With r2SCAN, we obtain for TiVAl (P6_3/mmc, #194) a magnon bandwidth of 569 meV.